First-principles data

Compound & Symmetry & Case & Method & Two-signed Seebeck coefficient at 300 K [μV/K] \\
\hline
hexagonal germanium telluride & #186 & - & Boltzmann transport in two models of scattering (r²SCAN's bands fitted to HSE06's, with spin-orbit coupling) & 0.0 \\
tetragonal BaSnSb$_{2}$ & #122 & temperature: 300, bands: hse06, doping: 20 & Boltzmann transport in two models of scattering (r²SCAN's bands fitted to HSE06's, with spin-orbit coupling) & 0.0 \\
Al2Si7As2 & R3m & - & Boltzmann transport in two models of scattering (r²SCAN's bands fitted to HSE06's, with spin-orbit coupling) & 199 \\
orthorhombic La$_{2}$BiO$_{2}$ & #63 & temperature: 300, bands: hse06, doping: 20 & Boltzmann transport in two models of scattering (r²SCAN's bands fitted to HSE06's, with spin-orbit coupling) & -72 \\
tetragonal La$_{2}$ScCu$_{3}$Sb$_{4}$ & #122 & temperature: 300, bands: hse06, doping: 20 & Boltzmann transport in two models of scattering (r²SCAN's bands fitted to HSE06's, with spin-orbit coupling) & -15 \\
Li2LaScMg2Sb4 & P-3m1 & temperature: 300, bands: hse06, doping: 20 & Boltzmann transport in two models of scattering (r²SCAN's bands fitted to HSE06's, with spin-orbit coupling) & 0.0 \\